We ran HSE06 on a nanosheet of CaMgP2Se6 and found that its electron affinity is 3.7 eV.
We ran HLE17 on a nanosheet of SnPt3S8 (P2/m) (N = 3 layers) and found that its electron affinity is 6.1 eV.